Within r²SCAN, the (001) surface plane of monoclinic LaCoAl in C2/m, No. 12 (spin-paired calculation) is found to have a surface energy of 0.8 J/m². tetragonal LaNiB in P4/nmm, No. 129 was studied in r²SCAN (remark: the magnetic order is undecided), where its net magnetic moment equals 0.0 μB per atom. monoclinic Ba4Sb3O10 in Cm, No. 8 was studied in r²SCAN, where its formation energy equals -2.3 eV per atom. tetragonal Bi2MgO4 in P42/mbc, No. 135 was studied in HSE, where its theoretical least direct gap equals 3.40 eV. Interstitial H in Ir2BeSi in Fm-3m was studied in r²SCAN, where its binding energy of one added H atom equals -2.03 eV, its volume that one added H atom takes up equals 5.0 Å³ and its change of the cell's net moment with one H atom added equals 0.00 μB. orthorhombic Cd8SnSi3O16 in C222, No. 21 (wavelength: 365, thickness: 1000, diameter: 30, bias: 2, gap: HSE06, bands: semilocal) was studied in HSE06, with r2SCAN's spin-orbit correction, where its theoretical band gap in the photodiode equals 2.75 eV. Within r2SCAN+rVV10, the (211) surface plane of orthorhombic CsNO3 in Pnma, No. 62 (remark: perhaps lowered by a distortion) is found to have a surface energy of 0.3 J/m². Within r²SCAN, rhombohedral ReRu3Si4 in R3, No. 146 (spin-paired calculation) is found to have a formation energy of -0.6 eV per atom. The (103) surface of LiMg2AlF8 in P-421m was studied in r²SCAN, where its surface energy equals 0.8 J/m². Within r²SCAN, Zr2Mn2FeAl in Cmcm is found to have a net magnetic moment of 0.0 μB per atom. Within r²SCAN, trigonal Ge3SbTe2 in P3m1, No. 156 is found to have a formation energy of 0.1 eV per atom. The (112) surface plane of tetragonal CsPd2P4 in I4/mmm, No. 139 was studied in r²SCAN, where its work function equals 4.0 eV. Within r²SCAN, the (010) surface of La2TiRuO6 in P21/c is found to have a surface energy of 1.4 J/m². The (110) surface plane of cubic Cd2P5 in F-43m, No. 216 was studied in r²SCAN, where its ionization potential equals 5.5 eV. Within r²SCAN, tetragonal CdZnSi2As4 in I-4, No. 82 is found to have a volume of 23 Å³ per atom. rhombohedral Nd6LuMg22 in R3m, No. 160 (spin-paired calculation) was studied in r²SCAN (remark: 4f levels left out), where its theoretical band gap equals 0.0 eV.